Calculated properties

Within PBE, VMoPt4 (C2/m, No. 12) is found to have an electronic density of states near the Fermi level (within about 0.2 eV) of 0.648 states/eV per atom.
The (11-20) surface of In2PAs (R-3m, No. 166) (5.9 Å thick film) was studied in MS2, where its electronic density of states near the Fermi level (within about 0.2 eV) equals 0.703 states/eV per atom.
Within r²SCAN, the (110) surface of NbRuCoAl (P4mm, No. 99) (4.3 Å thick film) (remark: doubtful) is found to have an electronic density of states near the Fermi level (within about 0.2 eV) of 0.796 states/eV per atom.
A (0001)-oriented slab of Mg3Au (ca. 13 Å thick, outermost magnesium exchanged for mercury) was studied in PBEsol, where its electronic density of states near the Fermi level (within about 0.2 eV) equals 0.432 states/eV per atom.
The (010) surface of WSiGe (Cmmm, No. 65) (11.9 Å thick film) was studied in PBE, where its electronic density of states near the Fermi level (within about 0.2 eV) equals 0.433 states/eV per atom.
The (010) surface of NbMo (Cmmm) (18.2 Å film) was studied in PBE, where its electronic density of states near the Fermi level (within about 0.2 eV) equals 0.759 states/eV per atom.
The (10-10) surface of TaNbN2 (P-3m1, No. 164) (5.0 Å thick film) was studied in WC, where its electronic density of states near the Fermi level (within about 0.2 eV) equals 0.623 states/eV per atom.
Within LDA, BaCu2As2 (I4/mmm, No. 139) is found to have an electronic density of states near the Fermi level (within about 0.2 eV) of 0.459 states/eV per atom.
The (11-20) surface of Nb2SC MAX phase (6.5 Å thick film) was studied in PBEsol, where its electronic density of states near the Fermi level (within about 0.2 eV) equals 0.797 states/eV per atom.
The (110) surface of Ti2CrN3 (I4/mmm, No. 139) (8.4 Å thick film) was studied in PBE, where its electronic density of states near the Fermi level (within about 0.2 eV) equals 0.270 states/eV per atom, its DOS spin polarization near E_F equals -12.36 % and its largest local magnetic moment (spin contribution) equals 2.673 μ_B.
Within PBE, the (10-10) surface of Zr2NbN3 (P-3m1) (8.4 Å film) is found to have an electronic density of states near the Fermi level (within about 0.2 eV) of 0.586 states/eV per atom.
Within r²SCAN, the (10-10) surface of hcp aluminum (9.8 Å thick film) (remark: doubtful) is found to have an electronic density of states near the Fermi level (within about 0.2 eV) of 0.465 states/eV per atom.
The (10-11) surface of Au4Al (R-3m) (5.1 Å film) was studied in PBEsol (remark: doubtful), where its electronic density of states near the Fermi level (within about 0.2 eV) equals 0.270 states/eV per atom.
Within PBE, the (010) surface of HfZrSi2 (Pmc21) (10.6 Å film) is found to have an electronic density of states near the Fermi level (within about 0.2 eV) of 0.666 states/eV per atom.
The (11-20) surface of HfNb2 (P-3m1) (9.4 Å film) was studied in r2SCAN+rVV10, where its electronic density of states near the Fermi level (within about 0.2 eV) equals 1.311 states/eV per atom.
Within PBEsol, the (0001) surface of ScCd3 (P63/mmc) (12.0 Å film) is found to have an electronic density of states near the Fermi level (within about 0.2 eV) of 0.544 states/eV per atom.
A (0001)-oriented slab of Fe3Co2 (parent-cubic {111} orientation, with a thickness of about 8 Å) was studied in r²SCAN, where its electronic density of states near the Fermi level (within about 0.2 eV) equals 0.631 states/eV per atom, its DOS spin polarization near E_F equals -54.64 % and its largest local magnetic moment (spin contribution) equals 2.893 μ_B.
The (001) surface of B20 manganese monosilicide (P2_13, No. 198) (4.5 Å thick film) was studied in RPBE, where its electronic density of states near the Fermi level (within about 0.2 eV) equals 0.609 states/eV per atom, its DOS spin polarization near E_F equals -19.79 % and its largest local magnetic moment (spin contribution) equals 2.994 μ_B.
Pb3C2Ge (P3m1, No. 156) was studied in WC, where its electronic density of states near the Fermi level (within about 0.2 eV) equals 0.242 states/eV per atom.
Within LDA, SrHfTe6 (Amm2, No. 38) is found to have an electronic density of states near the Fermi level (within about 0.2 eV) of 0.368 states/eV per atom.
The (10-10) surface of Ta2NbN3 (P-62m, No. 189) (4.5 Å thick film) was studied in PBE, where its electronic density of states near the Fermi level (within about 0.2 eV) equals 0.966 states/eV per atom.
Within PBEsol, a (100)-oriented slab of SrSnP (~9 Å thick, indexed on the ordered crystal's axes) is found to have an electronic density of states near the Fermi level (within about 0.2 eV) of 0.356 states/eV per atom.
The (100) surface of Pt2SnSi (Pmn2_1, No. 31) (5.4 Å thick film) was studied in r²SCAN (remark: doubtful), where its electronic density of states near the Fermi level (within about 0.2 eV) equals 0.422 states/eV per atom.
The (110) surface of InLiO (P4/mmm, No. 123) (10.4 Å thick film) was studied in PBE, where its electronic density of states near the Fermi level (within about 0.2 eV) equals 0.181 states/eV per atom.
The (010) surface of Ta2CSe (Imm2, No. 44) (4.8 Å thick film) was studied in LDA, where its electronic density of states near the Fermi level (within about 0.2 eV) equals 0.664 states/eV per atom.
The (0001) surface of FeCo2 (P-3m1, No. 164) (12.3 Å thick film) was studied in PW91, where its electronic density of states near the Fermi level (within about 0.2 eV) equals 1.276 states/eV per atom, its DOS spin polarization near E_F equals -71.84 % and its largest local magnetic moment (spin contribution) equals 2.512 μ_B.
The (010) surface of Y2AlSnSi2 (C2/m, No. 12) (4.2 Å thick film) was studied in PBEsol, where its electronic density of states near the Fermi level (within about 0.2 eV) equals 0.533 states/eV per atom.
Within optB88-vdW, a sheet of FeBiSbTe4 (R3m) (1 layer) is found to have an electronic density of states near the Fermi level (within about 0.2 eV) of 0.638 states/eV per atom, a DOS spin polarization near E_F of -75.76 % and a largest local magnetic moment (spin contribution) of 3.260 μ_B.
Within PBE, the (11-20) surface of ScTiCN (R3m, No. 160) (9.4 Å thick film) (remark: doubtful) is found to have an electronic density of states near the Fermi level (within about 0.2 eV) of 0.107 states/eV per atom.
The (0001) surface of hexagonal close-packed lutetium (13.7 Å thick film) was studied in MS2, where its electronic density of states near the Fermi level (within about 0.2 eV) equals 2.231 states/eV per atom.
The (10-10) surface of SiC (P63/mmc) (12.4 Å film) was studied in r²SCAN, where its electronic density of states near the Fermi level (within about 0.2 eV) equals 0.320 states/eV per atom.
CoNiGe2 (Pmc2_1, No. 26) was studied in r²SCAN, where its electronic density of states near the Fermi level (within about 0.2 eV) equals 0.294 states/eV per atom.